Calculated properties

Formula	Symmetry	Case	Theory	Remark	Result
Ga-site vacancy close to the SiO2/GaN(1-100) interface	-	in GaN, 6.3 Å from interface 1, bonded to 4 N atoms	HSE06	one site in one model; the defect moves or rebonds away from this site; this method missed its lab check	Hubbard U of the defect level, U_eff, with q = +3 as the middle charge state 0.91 eV
amorphous indium gallium zinc oxide with an atomic ratio of In:Ga:Zn = 5:1:3	-	O atom (bonded to 2 In and 2 Zn; 2.92 Å from the defect) at an O vacancy holding one H (charge +1; as H on metal; the missing O was bonded to 4 In; nearest metals In at 2.0 Å, In at 2.0 Å, In at 2.3 Å, In at 3.6 Å and In at 3.6 Å)	r2SCAN	not checked against measurements; a learned potential made the glass; without the cell's charged background, about 0.2 eV higher per unit of positive charge; with the core hole its sign may differ	O 1s binding energy shift without final-state effects, relative to the O average in the defect-free film 0.04 eV; initial-state O 1s core-level binding energy shift relative to the same atom in the defect-free structure 0.10 eV
H at an interstitial site in amorphous In-Mg oxide (In:Mg = 5:1 at. ratio)	-	avg. over sites	HISS	a learned potential made the glass; not checked against measurements; in r2SCAN it would probably ionise first at some sites	minimum one-step diffusion barrier for H hopping between metal neighbors in the -1 charge state 0.73 eV
amorphous Ga-Zn oxide (Ga:Zn = 5:1)	-	O atom (bonded to 2 Ga and 1 Zn; 2.94 Å from the defect) at an O vacancy holding one H (charge +1; as H on metal; the missing O was bonded to 3 Ga; nearest metals Ga at 1.8 Å, Ga at 2.1 Å, Ga at 2.9 Å, Ga at 3.1 Å and Ga at 3.7 Å)	r2SCAN	not checked against measurements; a learned potential made the glass; includes a lasting rearrangement of the glass; without the cell's charged background, about 0.2 eV higher per unit of positive charge; with the core hole its sign may differ	O 1s binding energy shift without final-state effects, relative to the O average in the defect-free film -0.19 eV; initial-state O 1s core-level binding energy shift relative to the same atom in the defect-free structure -0.48 eV
Ir	Fm-3m	Y migration by the vacancy mechanism, on Ir's site, paired with a vacancy of Ir	r2SCAN	-	QTAIM (Bader) net atomic charge of Y at the saddle point 1.67 e; Y magnetic moment at the saddle point 0 Bohr magnetons; relaxation volume ΔV_rel at the transition state 6.4 Å³; shortest Y–Ir separation in the transition-state geometry 2.70 Å
HfN	Fm-3m	free-standing 1.13 nm thick (100) film, 5 atomic layers	r2SCAN	-	relaxed interlayer distance between layers 1 and 2 from the top 2.246 Å; relaxed interlayer distance between layers 2 and 3 from the top 2.253 Å; relaxed interlayer distance between layers 3 and 4 from the top 2.253 Å
Zn2SnO4 (P4122):Sb_Zn 12.5%, 3.1×10²¹ cm⁻³	-	periodic supercell, dopant charge state q = 0, site next to 4 O, undoped r2SCAN cell parameters, site point group 2, SOC not included	LAK on r2SCAN geometries	not checked against measurements; its carriers are neither clearly free nor bound	CB group velocity divided by that of the pristine host, corrected for supercell folding and taken at the level one electron per impurity atom would reach 0.76; unfolded CB spectral weight at EF assuming 1 e⁻ per dopant 66 %; Sb character of the CB (at EF for 1 e⁻ per dopant) 11 %; contribution of the replaced host atom to the conduction band before doping, at the Fermi level for one electron per dopant 3.6 %
cubic zinc sulfide	-	zinc-site antimony (Sb_Zn)	HSE06	a charge may not be stable; a further charge may be stable	highest stable defect charge state 3 e
4H-silicon carbide	-	hydrogen-beryllium pair (H_i–Be_Si), 4H polytype, charge 0, spin 1/2, on the quasi-cubic site of Si, about C1 symmetry, nucleus: C with 4 Si at 1.89 to 1.92 Å, 3.03 Å from the atom with the most spin	r2SCAN on HSE06 geometries	-	net spin within the atom's Voronoi cell 0.064 electrons
α-cristobalite SiO2(101) with 4.9 single silanols per nm²	-	reaction O-Si(NCO)3* + NH3 → O-Si(NCO)2(NH2)* + HNCO (co-reactant's ligand exchange; following O-H* + Si(NCO)4 → O-Si(NCO)3* + HNCO; the grafted Si is bonded to one O of the surface), 1.63 nm² cell	r2SCAN+rVV10	the reference surface relaxed to a lower form	pre-reaction HOMO level of the slab relative to E_vac -7.99 eV; E_LUMO of the slab vs. vacuum (before the step) -1.39 eV
CH2OH adsorbed on Mo(321) already carrying 3.6 N(CH3)2 adsorbates per square nanometre	-	A = 1.11 nm²	r2SCAN+rVV10//rev-vdW-DF2	the same calculation in rev-vdW-DF2 missed its lab check on clean surfaces	formation energy relative to CH4(g), H2O(g) and H2(g) 1.37 eV; adsorption energy relative to that on the clean surface (positive = destabilized) 1.13 eV
the aqueous cleavage of the Si-Si bond of SiH(SiH3)F-SiH3 (a cluster model of silicon) by water (helped by NH3)	-	3 further explicit waters, etchant at 1 mol/L, an alternative to the lowest path found, associative path	DLPNO-CCSD(T)/CBS//B3LYP-D4 plus ωB97M-V/SMD solvation	this method missed its lab check	Δ‡G at 25 °C (greatest increase from the reactants or any preceding local minimum) 69.6 kJ mol⁻¹
amorphous In-Zn oxide (In:Zn = 5:1)	-	Zn atom (bonded to 4 O; 2.90 Å from the defect) at interstitial H (charge -1; as a hydroxyl; nearest metals In at 2.6 Å, In at 2.6 Å, In at 2.7 Å, Zn at 2.9 Å and In at 2.9 Å)	r2SCAN	such values missed their lab check; a learned potential made the glass; it may ionize in a larger cell; metals trap two of the electrons, and in HSE06 such forms are almost never as stable as charge +1; includes a lasting rearrangement of the glass	C_Q(⁶⁷Zn) 19.6 MHz; electric field gradient asymmetry parameter 0.82
bare RuO2(110)	-	ordered monolayer of the amine C18H39N (R-NH2 → RNH2*, R = octadecyl), 5.1 molecules per nm², 2 per cell	BEEF-vdW on rev-vdW-DF2 geometries	not checked against measurements; r2SCAN+rVV10's magnetism here may be an artefact; without spin, though the layer may be magnetic	grafting energy per molecule from the vapour onto the ungrafted surface (favourable when negative) -2.00 eV
β-Ga2O3 (C2/m) with I on 5.56% of the O sites (3.2×10²¹ cm⁻³)	-	periodic array of neutral dopants, site beside 3 Ga (1 of them tetrahedral), at the undoped r2SCAN lattice, no spin-orbit coupling	TASK on r2SCAN geometries	not checked against measurements; the valence band edge is ill-defined	computed average energy of the I p in-gap band measured from the valence-band maximum 0.71 eV; computed lower edge of the I p gap level relative to the VBM -0.17 eV; computed upper bound of the I p-derived gap state, referenced to the valence band edge 1.22 eV; electron occupancy of the I p-derived defect level in the gap 100 %; I-atom weight of the I p gap level 40 %
rock salt AlN with Ca on 25% of the cation sites and Ge on 25% of the cation sites	-	stress-free, one quasi-random Al24Ca12Ge12N48 cell	r2SCAN+rVV10	-	effective coordination number of aluminum 4.8; average length of bonds to Al 2.005 Å; effective coordination number of germanium 4.4; average length of bonds to Ge 1.946 Å; effective coordination number of calcium 5.6; average length of bonds to Ca 2.371 Å
nickel monoaluminide	No. 221	random distribution of Mo on the Ni sublattice, concentration 24% on the nickel sublattice, 11.8 per 100 sites overall	PBEsol	-	typical dNN(Mo–Mo) 2.68 Å; typical distance d(Mo–Ni) to the closest Ni atom 2.88 Å; typical distance d(Mo–Al) to the closest Al atom 2.57 Å; typical dNN(Ni–Ni) 2.80 Å; typical distance d(Ni–Al) to the closest Al atom 2.45 Å; typical dNN(Al–Al) 2.78 Å
bare RuAl(110)	-	ordered monolayer of the alkyne C12H5F17 (R-C≡CH → RCC* + ½ H2, R = 1H,1H,2H,2H-perfluorodecyl), 2.66 molecules per nm², 1 per cell	BEEF-vdW on rev-vdW-DF2 geometries	this kind of calculation missed its lab check; r2SCAN+rVV10's magnetism here may be an artefact; such changes were mostly too negative	ΔΦ 0.72 eV
GaN(10-10):OH,H (one OH per top Ga, one H per top N) with 4.1 OH nm⁻² → Cl	-	cell area 0.99 nm²	r2SCAN+rVV10	from a provisional projection	average ICOHP of the Cl-Ga bonds for added Cl coordinated to 1 Ga -6.90 eV; ICOBI_avg (Cl–Ga) for added Cl with 1 Cl–Ga bonds 0.86
m-hafnium oxide	-	yttrium-tantalum pair (Y_Hf–Ta_Hf), charge +1, spin 1/2, about C1 symmetry, nucleus: Ta with 7 O at 1.90 to 2.20 Å, part of the defect, 3.71 Å from the atom with the most spin	PBEsol on HSE06 geometries	transition-metal guests' couplings missed their lab check; the PAW potential made test molecules' isotropic parts too large; the isotropic part lacks core polarization	isotropic hyperfine coupling constant of ¹⁸¹Ta -4.56 MHz
amorphous InZnO_x (In/Zn = 2/1)	-	In atom (bonded to 6 O; 3.94 Å from the defect) at interstitial H (charge +1; as a hydroxyl; nearest metals Zn at 2.4 Å, Zn at 2.5 Å, In at 2.6 Å, Zn at 2.6 Å and Zn at 3.0 Å)	r2SCAN	not checked against measurements; a learned potential made the glass; without the cell's charged background, about 0.2 eV higher per unit of positive charge; with the core hole its sign may differ	In 1s binding energy shift without final-state effects, relative to the In average in the defect-free film 0.10 eV; initial-state In 1s core-level binding energy shift relative to the same atom in the defect-free structure -0.04 eV
amorphous indium gallium zinc oxide with an atomic ratio of In:Ga:Zn = 1:3:6	-	O atom (bonded to 1 Ga and 2 Zn; 3.17 Å from the defect) at interstitial H (charge -1; as H on metal; nearest metals Zn at 1.6 Å, Zn at 1.9 Å, Zn at 2.7 Å, Ga at 2.9 Å and Zn at 3.3 Å)	r2SCAN	not checked against measurements; a learned potential made the glass; usually not the lowest form at this charge; includes a lasting rearrangement of the glass; without the cell's charged background, about 0.2 eV higher per unit of positive charge; with the core hole its sign may differ	O 1s binding energy shift without final-state effects, relative to the O average in the defect-free film -0.39 eV; initial-state O 1s core-level binding energy shift relative to the same atom in the defect-free structure -0.01 eV
gas-to-solid reaction forming one MoSi2(s) from MoI4(g) and 4 SiH4(g), with 2 SiI2(g) and 8 H2(g) as by-products	-	-	CCSD(T) with measured sublimation enthalpies and rev-vdW-DF2's formation energy of the solid	-	ΔHr at 298 K -1.64 eV
hydroxylated (0001) surface of hexagonal La2O3 with 10.0 OH groups per nm²	-	Cl atom (in Cl2HSi; bonded to Si; accepting an H bond from O; one of 2 alike) of reacted SiHCl3 (split into Cl2HSi (on O) and Cl (on La)), 0.83 nm⁻² coverage	r2SCAN+rVV10	one of several forms of this termination; the surface is metastable, as it has a lower form; other products may be lower	Cl-Si bond distance 2.06 Å; H···A distance as acceptor A in O–H···A 2.42 Å; vertical offset Δz from the highest non-H atom of the pre-adsorption surface 2.6 Å